Calculated properties

* In$_{2}$BPSb$_{2}$ (space group I-4m2): PET-OMAD-S (machine-learned potential) formation energy per atom 0.2 eV atom⁻¹
* Heusler AlAu$_{2}$Sc: DFT-PBEsol formation energy per atom -0.7 eV atom⁻¹
* ordered Mg$_{0.5}$Zn$_{0.5}$F$_{2}$ (space group I4$_{1}$md): DFT-PBE formation energy per atom -2.9 eV atom⁻¹
* Ba$_{2}$NBr (space group R-3m): SCAN (remark: doubtful: it includes the strain energy of another functional's geometry) formation energy per atom -1.5 eV atom⁻¹
* W$_{2}$TiN$_{3}$ (space group P-6m2): DFT (LDA) formation energy per atom -1.1 eV atom⁻¹
* TiWC$_{2}$ (space group P-4m2): MACE-MPA-0 (machine-learned potential) formation energy per atom -0.1 eV atom⁻¹
* A15 trivanadium silicide: DFT-r2SCAN formation energy per atom -0.5 eV atom⁻¹ [experiment: formation enthalpy -36 kcal/mol (298 K)]
* HfSiC2 (space group P3m1): PET-OMat-S (machine-learned potential) formation energy per atom -0.1 eV atom⁻¹
* CaGe2 (space group P-3m1): DFT-PBEsol formation energy per atom -0.5 eV atom⁻¹
* ordered Ga$_{0.5}$Al$_{0.5}$Sb (space group C222): SevenNet-l3i5 (machine-learned potential) formation energy per atom 0.0 eV atom⁻¹
* Bi$_{2}$Sr$_{2}$Ca (space group P-3m1): DFT (LDA) formation energy per atom -1.0 eV atom⁻¹
* cesium potassium antimonide (space group Fm-3m): DFT-PBEsol formation energy per atom -0.4 eV atom⁻¹
* RuGe2 (space group I4/mmm): MACE-MPA-0 (machine-learned potential) formation energy per atom 0.0 eV atom⁻¹
* Ga$_{3}$Ru$_{2}$Ni (space group P-3m1): DFT-PBEsol formation energy per atom -0.4 eV atom⁻¹
* WZrGe$_{2}$ (space group P-6m2): DFT-r2SCAN formation energy per atom 0.0 eV atom⁻¹
* Ru$_{2}$NbTi (space group P4/mmm): DFT (LDA) formation energy per atom -0.5 eV atom⁻¹
* GaLiAs (space group P6$_{3}$/mmc): DFT-PBE (remark: doubtful: it includes the strain energy of another functional's geometry) formation energy per atom -0.3 eV atom⁻¹
* GaLiSb (space group P6$_{3}$/mmc): DFT-PBEsol formation energy per atom -0.3 eV atom⁻¹
* ordered Nb$_{0.25}$Ta$_{0.75}$ (space group P4/mmm): PET-MAD-S 1.6 (machine-learned potential) formation energy per atom 0.0 eV atom⁻¹
* TiZrHfN$_{3}$ (space group I4mm): DFT-r2SCAN formation energy per atom -1.9 eV atom⁻¹
* Cd$_{3}$SrO$_{4}$ (space group Pm-3m): DFT-PBEsol formation energy per atom -1.5 eV atom⁻¹
* YLiTe$_{2}$ (space group R-3m): PET-OMAD-S (machine-learned potential) formation energy per atom -1.3 eV atom⁻¹
* MoHfN$_{2}$ (space group P-6m2): DFT-r2SCAN formation energy per atom -0.9 eV atom⁻¹
* Ag$_{2}$Na (space group Fd-3m): DFT (LDA) formation energy per atom -0.1 eV atom⁻¹
* GaInN2 (space group I-42d): PET-OMat-S (machine-learned potential) formation energy per atom -0.2 eV atom⁻¹
* CuPt$_{7}$ (space group Fm-3m): DFT-r2SCAN formation energy per atom -0.1 eV atom⁻¹
* NbW (space group Pm-3m): PET-OMat-S (machine-learned potential) formation energy per atom 0.0 eV atom⁻¹
* HfTi$_{3}$CN$_{3}$ (space group P4mm): DFT-r2SCAN formation energy per atom -1.7 eV atom⁻¹
* aluminum antimonide (space group F-43m): DFT-r2SCAN formation energy per atom -0.3 eV atom⁻¹ [experiment: formation enthalpy -50.2 kJ/mol (zincblende, 300 K)]
* diplatinum silicide (space group I4/mmm): MACE-MPA-0 (machine-learned potential) (remark: doubtful) formation energy per atom -0.7 eV atom⁻¹ [experiment: formation enthalpy -213 kJ/mol (298 K)]
* RuLaC (space group P4/nmm): DFT-r2SCAN formation energy per atom -0.1 eV atom⁻¹
* ordered Na$_{0.75}$Li$_{1.25}$O (space group P-43m): DFT-PBEsol formation energy per atom -1.5 eV atom⁻¹